First-principles data

[hybrid DFT (HSE06)] ordered Ba1.5Sr0.5C3 in #6: computed band gap = 1.44 eV
[HSE06+D3] W4Sb3As3Se8 in #143, nonmagnetic calculation: computed band gap = 0.79 eV